PBEsol on r²SCAN geometries predicts that ruthenium diffusing by the vacancy mechanism in Ag [Fm-3m, cubic] (on the Ag sublattice, in a pair with one Ag vacancy) has a Ru magnetic moment in the lowest-energy configuration of 0 μ_B.